Computed values

Within r²SCAN+rVV10, a C atom (in C2H6N; bonded to 3 H and N, and to 2 Ti of the surface) of reacted SiMe2(NMe2)2 (split into C4H10NSi (on Ti), 2 × H (on Ti) and C2H6N (on Ti)) on bare Ti(0001) (coverage 0.84 per nm²) (remark: other products may be lower) is found to have a shortest bond length C-H of 1.09 Å, a longest bond length C-H of 1.18 Å, a bond length C-N of 1.43 Å, a shortest bond length C-Ti (to the surface) of 2.50 Å, a longest bond length C-Ti (to the surface) of 2.66 Å and a height above the adsorbate-free surface's top heavy atom of 2.1 Å.
A C atom (in a molecule with no bond to the surface; bonded to 3 H and Al; one of 2 alike) of intact adsorbed AlMe2(OiPr) on 1 ML H(fcc)/Ru(0001) (coverage 0.99 per nm²) was studied in r²SCAN+rVV10 (remark: at best metastable, as a reacted form is lower), where its shortest bond length C-H equals 1.09 Å, its longest bond length C-H equals 1.10 Å, its bond length C-Al equals 1.95 Å and its height above the adsorbate-free surface's top heavy atom equals 3.8 Å.
A C atom (bonded to 2 H, N and C; one of 4 alike) of intact adsorbed SiH2(NEt2)2 on adsorbate-free Mo (110) facet (coverage 0.65 per nm²) was studied in r²SCAN+rVV10 (remark: at best metastable, as a reacted form is lower), where its shortest bond length C-H equals 1.09 Å, its longest bond length C-H equals 1.10 Å, its bond length C-N equals 1.48 Å, its bond length C-C equals 1.52 Å and its height above the adsorbate-free surface's top heavy atom equals 3.3 Å.
Within r²SCAN+rVV10, a C atom (bonded to 3 H and B; one of 3 alike) of intact adsorbed BMe3 on p(2×2)-O/Ir(111) (0.25 ML, fcc hollow) (coverage 0.98 per nm²) is found to have a shortest bond length C-H of 1.09 Å, a longest bond length C-H of 1.10 Å, a bond length C-B of 1.61 Å and a height above the adsorbate-free surface's top heavy atom of 2.0 Å.
A C atom (in C2H5; bonded to 3 H and C, and to W of the surface; one of 2 alike) of the adsorbed product of the step ZnEt* → Zn* + Et* (earlier: ZnEt2 dissociates at its bond to Et) on bare W(110) (coverage 0.88 per nm²) was studied in r²SCAN+rVV10 (remark: the product may have lower forms), where its shortest bond length C-H equals 1.09 Å, its longest bond length C-H equals 1.15 Å, its bond length C-C equals 1.52 Å, its bond length C-W (to the surface) equals 2.53 Å and its height above the adsorbate-free surface's top heavy atom equals 2.6 Å.
A C atom (in C2H6HfN; bonded to 3 H and N; one of 2 alike) of the adsorbed product of the step O-H* + (O)2Hf(NMe2)2* → (O)3Hf(NMe2)* + HNMe2 (earlier: Hf(NMe2)4 binds at O-H and loses NMe2 as HNMe2, then the grafted group loses NMe2 as HNMe2 to another O-H) on hydroxylated (001) surface of monoclinic HfO2 with 7.6 bridging OH groups per nm² (coverage 0.95 per nm²) was studied in r²SCAN+rVV10 (remark: the product may have lower forms), where its shortest bond length C-H equals 1.09 Å, its longest bond length C-H equals 1.10 Å, its bond length C-N equals 1.45 Å and its height above the adsorbate-free surface's top heavy atom equals 3.9 Å.
Within r²SCAN+rVV10, a C atom (in C2H5Zn; bonded to 2 H, C and Zn) of reacted ZnEt2 (split into C2H5Zn (on Ta) and C2H5 (on Ta)) on adsorbate-free Ta (110) facet (coverage 0.81 per nm²) (remark: other products may be lower) is found to have a shortest bond length C-H of 1.09 Å, a longest bond length C-H of 1.10 Å, a bond length C-C of 1.53 Å, a bond length C-Zn of 1.96 Å and a height above the adsorbate-free surface's top heavy atom of 4.2 Å.
A C atom (in C4H12HfN2; bonded to 3 H and N; one of 4 alike) of the adsorbed product of the step Hf(NMe2)3* → Hf(NMe2)2* + NMe2* (earlier: Hf(NMe2)4 dissociates at its bond to NMe2) on bare monoclinic ZrO2(-111) (coverage 0.75 per nm²) was studied in r²SCAN+rVV10 (remark: the product may have lower forms), where its shortest bond length C-H equals 1.09 Å, its longest bond length C-H equals 1.10 Å, its bond length C-N equals 1.47 Å and its height above the adsorbate-free surface's top heavy atom equals 2.0 Å.
Within r²SCAN+rVV10, a C atom (in C2H5; bonded to 3 H and C) of the adsorbed product of the step ZnEt2 → ZnEt* + Et* on bare Ni(111) (coverage 1.20 per nm²) (remark: the product may have lower forms) is found to have a shortest bond length C-H of 1.09 Å, a longest bond length C-H of 1.10 Å, a bond length C-C of 1.54 Å and a height above the adsorbate-free surface's top heavy atom of 2.8 Å.
Within r²SCAN+rVV10, a C atom (bonded to 3 H and C; 3.5 Å above the adsorbate-free surface's top heavy atom; one of 2 alike) of intact adsorbed dicobalt hexacarbonyl tert-butylacetylene on adsorbate-free Cu (111) facet (coverage 0.67 per nm²) (remark: partly dissociated, with a bond stretched by over 18%) is found to have a shortest bond length C-H of 1.09 Å, a longest bond length C-H of 1.10 Å and a bond length C-C of 1.53 Å.